Calculated properties

R3m γ-InSe with 2% Cd_In (Cd concentration 3.4×10²⁰ cm⁻³), bulk layered material, dopants in the neutral charge state, periodically repeated, on the site beside 3 Se and 1 In above the midplane of its layer (along z), pristine-host r2SCAN+rVV10 cell, 3m point symmetry, without SOC
functional: r²SCAN on r²SCAN+rVV10 geometries
remark: not checked against measurements; another form is close in energy, and other methods may prefer it
Fermi level below the valence band edge (undoped host with as many holes in rigid bands): 0.239 eV
density of states at the Fermi level (undoped host with as many holes in rigid bands): 2.4e+21 per eV per cm³

Ga-site-doped GaSb (F-43m) with 2.7×10²⁰ Cd atoms per cm³ (1.56% of that sublattice), periodic dopant array, charge state q = 0, cell fixed to the undoped r2SCAN+rVV10 lattice, no SOC
functional: LAK on r²SCAN geometries
remark: not checked against measurements
Fermi level below the valence band edge: 0.159 eV
Fermi level below the conduction band edge: 0.884 eV

Ge:Be (Fd-3m, [Be] = 6.8×10²⁰ cm⁻³, 1.56% of Ge sites), periodic charge-neutral doping, pristine r2SCAN lattice constants, SOC not included, using the L-valley conduction band edge
functional: TASK on r²SCAN geometries
remark: not checked against measurements
Fermi level below the valence band edge (undoped host with as many holes in jellium): 0.539 eV

Ge:Cd (Fd-3m, [Cd] = 3.4×10²⁰ cm⁻³, 0.781% of Ge sites), periodic charge-neutral doping, pristine r2SCAN lattice constants, SOC not included, using the L-valley conduction band edge
functional: r²SCAN
remark: not checked against measurements
Fermi level below the valence band edge (undoped host with as many holes in jellium): 0.327 eV

1.4×10²¹ cm⁻³ Zn-doped GaAlAs<sub>2</sub> (P-4m2 host, Ga-site dopant fraction 12.5%), ordered alloy, periodic dopants in charge state q = 0, undoped lattice parameters from r2SCAN, w/o SOC
functional: r²SCAN
remark: not checked against measurements
Fermi level below the valence band edge: 0.263 eV
Fermi level below the conduction band edge: 1.752 eV

2H-MoTe<sub>2</sub>:V (P63/mmc, [V] = 2.6×10²⁰ cm⁻³, 2% of Mo sites), periodically doped bulk layered solid, neutral dopants, cell held at the pristine r2SCAN+rVV10 size and shape, no spin-orbit interaction
functional: LAK on r²SCAN+rVV10 geometries
remark: not checked against measurements; the sampled k-points may miss some valleys
Fermi level below the valence band edge: 0.050 eV
Fermi level below the conduction band edge: 0.962 eV